{"formula": "YInZnS3", "sg": "Cmcm", "case": "neutral Zn-on-In antisite, 36-atom cell", "xc": "HISS", "calculated widest gap near the Fermi level [eV]": 1.495, "calculated gap between filled and empty levels [eV]": 1.495, "net spin moment of the cell [μB]": 1, "largest spin moment on one atom [μB]": 0.485}
{"formula": "CaNiRuGe2", "sg": "I-4m2", "case": "(100) surface, 6.0 Å film", "xc": "r2SCAN+rVV10", "work function [eV]": 4.25}